Simulation summary

Pd4Au3Bi [I4/mmm, no. 139] by DFT-HSE06 => calculated energy gap 0.00 eV
IrPdPt2 [P4/mmm, no. 123] by DFT-r2SCAN => color coordinate L* 90, a* value 0.00, yellowness (b*) 3, CIELAB chroma 3